| formula | symmetry | case | theory | remark | result |
|---|---|---|---|---|---|
| amorphous InGaZnO4 | - | O atom (neighbours Zn at 1.96 Å (which has 4 O), Zn at 2.03 Å (4 O), In at 2.19 Å (6 O), In at 2.23 Å (6 O); 2.58 Å from the defect) at an O vacancy (charge +2; the missing O was bonded to 1 Ga and 2 Zn; nearest metals Zn at 2.2 Å, Ga at 2.5 Å, Zn at 2.8 Å, Ga at 3.1 Å and Ga at 3.5 Å), spectral broadening 1 eV, measured ZnO peak used as the energy calibration standard | r²SCAN with half a core hole | such values missed their lab check; a learned potential made the glass | O K-edge absorption onset at a cross section of 0.25 Mb 531.66 eV; normalized first moment of the O K-edge XAS spectrum over 528–548 eV 538.64 eV; energy position of peak 1 of 3 in the O K-edge X-ray absorption near-edge structure 533.9 eV; E_peak (O K-edge XAS, 2nd of 3 peaks) 538.2 eV; photon energy at the 3rd of 3 O K-edge absorption maxima 542.3 eV |
| gaseous Rh(CNMe) | - | name: (methyl isocyanide)rhodium | ωB97X-D3(BJ) | - | Hirshfeld charge of the rhodium atom 0.01 e; Hirshfeld charge on the methyl isocyanide ligand -0.01 e; Rh Hirshfeld spin population 1.02; Hirshfeld spin population on the methyl isocyanide ligand -0.02 |
| electron-impact cracking of SnH2(NH3) gas to SnH(NH3)⁺ + H + 2e⁻ | - | - | ωB97M-V//ωB97X-D3(BJ) | not checked against measurements | reaction threshold energy from thermochemistry at 0 K 8.85 eV |
| gaseous AlI3 | - | name: aluminium triiodide | ωB97M-V without VV10//ωB97X-D3(BJ) | - | magnitude of the dipole moment 0.01 D |
| α-cristobalite SiO2(101) with 4.9 single silanols per nm² | - | C atom (in C13H17HfO4; bonded to H, O and 2 C) of the adsorbed product of the step O-Hf(MeCp)2(OMe)* + O3 → O-Hf(MeCp)(OMe)(MeCpO3)* (earlier: Hf(MeCp)2Me(OMe) binds at O-H and loses Me as CH4), coverage 0.61 per nm² | r²SCAN+rVV10 | the product may have lower forms | internuclear distance of the carbon-hydrogen bond 1.10 Å; internuclear distance of the carbon-oxygen bond 1.44 Å; smallest bond length d(C–C) 1.54 Å; C-C bond length (max) 1.58 Å; z coordinate relative to the highest non-hydrogen atom of the slab without adsorbate 1.5 Å |
| (111)-oriented bixbyite Y2O3 with a clean surface | - | reaction Y(hfac)* + Hhfac(g) → Y(hfac)2* + H* (on O) at a top Y atom (originally bonded to 5 O), 1.94 nm^2 surface supercell | RPBE//r²SCAN+rVV10 | not checked against measurements; a state may be metastable | ΔE_uptake of the ligand -0.96 eV |
| the reaction Ru(EtCp)(dmpd)* → Ru(dmpd)* + (EtCp)* on Ru(0001) precovered with 1.3 (EtCp) per nm² | - | 1.59 nm² cell, dmpd: 2,4-dimethylpentadienyl | rev-vdW-DF2 | DFT didn't follow the whole path; the saddle is mainly another motion than the bond's breaking | Ru–C distance in the transition state, breaking bond 2.14 Å; modulus of the imaginary harmonic frequency of the transition structure on a rigid slab 49 cm⁻¹; net atomic Bader charges summed over the adsorbate in the transition state -0.31 e; ΔZPE‡ (forward) -0.12 eV |
| CoSi | P213 | randomly placed Ge atoms on Si sites, 12.0 per 100 lattice sites, or 24% of the Si sites | PBEsol | - | minimum Ge–Ge nearest-neighbor distance 2.75 Å; closest Ge···Si contact 2.72 Å; closest Ge···Co contact 2.31 Å; minimum Si–Si nearest-neighbor distance 2.69 Å; closest Si···Co contact 2.25 Å; minimum Co–Co nearest-neighbor distance 2.64 Å |
| second transition state in the aqueous cleavage of the Si-O bond of Si(C3H7)(OH)2-OSiH3 (a cluster model of a low-k film or a silane's monolayer) by HF2⁻ | - | 3 further explicit waters, etchant at 1 mol/L, associative path; at this point: Si-O breaks and H transfer | ωB97M-V/SMD//B3LYP-D4 | - | WBI of the Si–O bond to the leaving group 0.20; central Si atomic charge (IAO) 1.84 e; IAO charge on the leaving O -0.91 e |
| an isolated pair of neutral Be and Ga atoms | - | lowest electronic state found, classical scattering by the repulsive part of the potential, by centre-of-mass energy | scalar-relativistic LDA | not checked against measurements | diffusion cross-section Q⁽¹⁾ at E = 100 eV 1.85 Å²; diffusion cross-section Q⁽¹⁾ at E = 300 eV 0.973 Å²; diffusion cross-section Q⁽¹⁾ at E = 1000 eV 0.408 Å²; diffusion cross-section Q⁽¹⁾ at E = 3000 eV 0.160 Å² |
| amorphous In-Ga-Zn oxide (In:Ga:Zn = 2:1:1) | - | O atom (bonded to 2 In and 1 Ga; to 2 In and 2 Ga without the defect; 3.31 Å from the defect) at an O vacancy holding one H (charge -1; as H on metal; the missing O was bonded to 1 In, 1 Ga and 1 Zn; nearest metals Zn at 1.9 Å, In at 2.2 Å, Ga at 2.4 Å, Ga at 3.0 Å and Ga at 3.4 Å) | HSE06 on r²SCAN geometries | such values missed their lab check; a learned potential made the glass; metals trap two of the electrons, and in HSE06 such forms are almost never as stable as charge +1; includes a lasting rearrangement of the glass | C_Q(¹⁷O) 4.09 MHz |
| amorphous MoO3 slab with a surface OH density of 4.1 per nm², modeling the native oxide on molybdenum | - | reaction O-H* + HfCp2Cl2 → O-Hf(C5H5)Cl2* + CpH (HfCp2Cl2 = dichlorobis(cyclopentadienyl)hafnium), supercell area 1.46 nm², p_gas = 10 Pa | transition-state theory on r²SCAN+rVV10 | this method missed its lab check on sticking probabilities; an upper limit; from a constrained structure, not a true saddle; includes a surface proton's move; one patch of a glass that a learned potential made; with estimated vibrations | log10 of the net rate per site in s⁻¹ at 150 °C, ignoring competing reactions -3.5; log10 of the net rate per site in s⁻¹ at 250 °C, ignoring competing reactions -3.1; log10 of the net rate per site in s⁻¹ at 350 °C, ignoring competing reactions -2.8; log10 of the net rate per site in s⁻¹ at 450 °C, ignoring competing reactions -2.6 |
| gas-phase reaction TiCl3(OiPr) → TiHCl3 + Me2CO | - | - | CCSD(T)//PBE0-D3(BJ) | not checked against measurements; the saddle lies below the separated products; a structure keeps a stray imaginary mode | enthalpy of activation at 298 K (one step) 210.9 kJ/mol |
| gaseous Ga(NH2)2 | - | name: diamidogallium | ωB97X-D3(BJ) | - | Hirshfeld charge of the gallium atom 0.37 e; sum of Hirshfeld atomic charges within each amido ligand -0.18 e; Ga Hirshfeld spin population 0.76; Hirshfeld spin population on each NH2 ligand 0.12 |
| the reaction CH3C(CH2)CH2* → tmm* + H* on Si-terminated tetragonal WSi2(112) | - | tmm: trimethylenemethane | harmonic transition-state theory on rev-vdW-DF2 | this method missed its lab check on barriers | 200 °C forward rate constant, log10(k/s⁻¹) 3.3; 300 °C forward rate constant, log10(k/s⁻¹) 5.0; 400 °C forward rate constant, log10(k/s⁻¹) 6.2; log10 of the reverse rate coefficient in s⁻¹ per surface site at 300 °C, for unit coverages of the reacting species 2.1 |
| Si (silicon) | - | substitutional Ga neighboring substitutional Al, global-minimum configuration found for each charge state | r²SCAN | - | (0/-1) acceptor level above the valence band 0.25 eV; dε(0/-1)/dP, referenced to the VBM -7 meV/GPa; pressure coefficient of the depth of the (0/-1) charge transition level below the conduction band edge -11 meV/GPa |
| Al-doped, O-deficient Pca2_1 ZrO2 with Al on 6.25% of cation sites and O vacancies on 1.56% (charge-compensating) plus 1.56% (uncompensated) of the O sites | - | no applied stress, one SQS realization with cell contents Zr30Al2O62 | PBEsol | not checked against measurements | lattice parameter a 5.231 Å; lattice parameter b 5.027 Å; c-axis lattice parameter 5.045 Å |
| β-Si3N4(0001) (NH2: 6.0 nm⁻², NH: 6.0 nm⁻²) | - | band of the Hf-O stretch of O bonded to C and Hf (mixed with the torsion of NH2 bonded to Si; one mode per cell) at the reacting site after the step N-H* + Hf(MeCp)2Me(OMe) → N-Hf(MeCp)2(OMe)* + CH4, supercell cross-section 1.5 nm² | r²SCAN+rVV10 | the product may have lower forms | average length of the bonds undergoing the stretching vibration 1.960 Å; k∥ (Cartesian, interatomic, along the bond) 16.9 eV/Å² |
| gaseous ScCl⁻ | - | anion of: scandium monochloride | ωB97M-V//ωB97X-D3(BJ) | - | lowest-energy spin multiplicity 2 |
| C dangling bond (backed by three C) near the interface of SiO2 on diamond(111) | - | 0.8 Å into the diamond from interface 2, total charge 0, reaction: C• + H2 → C-H + H | LC-ωPBE | one path at one site in one model; not checked against measurements | EIS − E(DB⁰) − E(H2, gas) 0.74 eV; ETS relative to neutral DB + H2(g) 0.89 eV; energy of the final state with respect to the neutral dangling bond plus free H2 0.42 eV; reaction energy for infinitely separated reactants and products -0.05 eV |
| gaseous MgCl(SH) | - | name: chloro(sulfanyl)magnesium | r²SCAN-D4//ωB97X-D3(BJ) | not checked against measurements | ionisation energy (vertical) 9.66 eV; first adiabatic ionization energy 9.52 eV; EA_v 0.44 eV; adiabatic electron affinity 1.09 eV; vertical detachment energy (VDE) of the anion 1.79 eV |
| gas-phase dissociative electron attachment e⁻ + Sn(tBu)(NMe2) → Sn(NMe2)⁻ + tBu | - | - | r²SCAN-D4//ωB97X-D3(BJ) | not checked against measurements | reaction threshold energy from thermochemistry at 0 K 0.87 eV |
| the Σ17 (410)[001] symmetric tilt grain boundary in rock-salt TiC | - | - | r²SCAN | not checked against measurements | ideal work of separation 2.07 J m⁻² |
| Ta at the symmetric Σ9 (114)[1-10] tilt GB in Mo (bcc) | - | substituted for Mo, areal solute concentration 2.37 atoms/nm² | r²SCAN | - | d_min(Ta-Mo) 2.70 Å; Bader charge on the tantalum solute 0.84 e; normal expansion relative to the clean grain boundary 0.04 Å |
| amorphous Al2O3 bearing 7.2 OH groups per square nanometer | - | surface O atom (bonded to 3 Al, and to Hf of the adsorbate; 1.7 Å below the adsorbate-free surface's top heavy atom) beside intact adsorbed HfBr4, adsorption density 0.90 nm⁻² | r²SCAN+rVV10 | one small patch, and a learned potential made the glass; the surface is metastable, as it has a lower form; a bond of the surface opens | distance from O to its nearest bonded Al neighbour 1.86 Å; longest O–Al bond length 1.98 Å; substrate–adsorbate bond distance d(O–Hf) 2.35 Å |
| an isolated pair of neutral Zr and La atoms | - | lowest electronic state found, relative to the separate atoms | scalar-relativistic MP2 | not checked against measurements | two-body interaction energy at 0.35 Å separation 8571.1 eV; two-body interaction energy at 0.4 Å separation 5888.3 eV; two-body interaction energy at 0.45 Å separation 4231.0 eV; two-body interaction energy at 0.5 Å separation 3137.4 eV; two-body interaction energy at 0.6 Å separation 1794.0 eV; two-body interaction energy at 0.7 Å separation 1039.9 eV |
| m-phase ZrO2 (P21/c) with a titanium content of 37.5% of all cations | - | no applied stress, one SQS realization with cell contents Zr20Ti12O64 | HSE06 | - | mean strain-clamped static permittivity, electronic plus ionic 24.3; smallest principal value of εr^S (static) 18.2; intermediate principal static dielectric constant (strain-clamped) 24.2; ε_max^S (static, largest principal value) 30.4 |
| gas-phase reaction TeHBr → TeH + Br | - | - | a collision-limit estimate on ωB97M(2)//PBE0-D3(BJ) | not checked against measurements; spin-orbit coupling is treated only roughly | upper-limit estimate of log10(k∞ / s⁻¹) at T = 200 °C -7.0; upper-limit estimate of log10(k∞ / s⁻¹) at T = 300 °C -3.2; upper-limit estimate of log10(k∞ / s⁻¹) at T = 400 °C -0.5 |
| pre-reactive complex in the gas-phase reaction of WF6 with (CH3)2NNH2 forming W(CH3N(CH3)NH)F5 and HF | - | in the singlet electronic state | ωB97X-D3(BJ) | - | separation of the hydrogen and fluorine atoms between which the reaction forms a bond 2.08 Å; Mayer bond order for the hydrogen–fluorine bond established in the course of the reaction 0.00 |
| the gas-phase reaction Sc(OtBu)3 + H2O → Sc(OH)(OtBu)2 + tBuOH | - | - | CCSD(T)//PBE0-D3(BJ) | not checked against measurements | molar enthalpy of reaction, Δ_rH_m, at 298 K 15.3 kJ/mol |
| amorphous mixed oxide of indium, gallium and zinc in the atomic proportions 1:1:4 | - | Zn atom (bonded to 4 O; 3.29 Å from the defect) at interstitial H (charge -1; as a hydroxyl; nearest metals Ga at 2.4 Å, Zn at 2.5 Å, Zn at 2.6 Å, Ga at 2.8 Å and Ga at 3.0 Å) | LAK on r²SCAN geometries | such values missed their lab check; a learned potential made the glass; it may ionize in a larger cell; metals trap two of the electrons, and in HSE06 such forms are almost never as stable as charge +1 | C_Q(⁶⁷Zn) 14.2 MHz |
| dissociative (e,2e) reaction of gas-phase ScH leading to H⁺ and atomic Sc | - | - | r²SCAN-D4//ωB97X-D3(BJ) | not checked against measurements; a ground state's spin is unsure | reaction threshold energy from thermochemistry at 0 K 16.17 eV |